r²SCAN predicts that the (101) surface of ZnSb2 [I41/amd] has a work function φ of 4.70 eV.